Simulation summary

formula	symmetry	system	method	result
NiRuRhIr	R3m, no. 160	recoil-free γ-ray resonance absorption by iridium-193	r2SCAN	chemical isomer shift of Ir relative to iridium metal 0.69 mm/s
MgAu2Sn	Pm	-	r2SCAN	hyperbolic window width 0.00 eV; mean imaginary part of the interband dielectric function from 800 to 2500 nm 56
Hf6CoRu5	Immm, no. 71	-	r2SCAN	DOS at the Fermi level 0.36 per eV per atom
La3Ag9Ga2	Immm	-	r2SCAN	Ag–Ga nearest-neighbor distance 2.66 angstrom; Ag–Ag nearest-neighbor distance 2.74 angstrom; La–Ag nearest-neighbor distance 3.20 angstrom; La–Ga nearest-neighbor distance 3.25 angstrom